Computed values

We ran PBEsol on CaF2-type nickel disilicide and found that its K$_0$ is 159 GPa. We ran SevenNet-0 (machine-learned potential) on Sn$_3$Ge$_4$Se$_4$Te$_3$ (R3m) and found that its K$_0$ is 34 GPa.